Simulation summary

Task: estimate the r2SCAN+D3(BJ) result for In₂TeSe (space group R3m).
Answer: hole conductivity effective mass (directional harmonic mean) 0.140 m0

Q: What does r2SCAN give for K₄IBr₂Cl (space group I4/mmm)?
A: The hole conductivity effective mass (directional harmonic mean) is 0.911 m0, the VRH shear modulus G is 9.39 GPa, the Hill-averaged Young's modulus is 23.99 GPa, the ω_max(Γ) of the simulation cell is 139.1 1/cm, the polycrystalline Poisson's ratio ν (Hill average) is 0.277 and the polycrystalline longitudinal elastic wave velocity v_l is 3.163 km s⁻¹.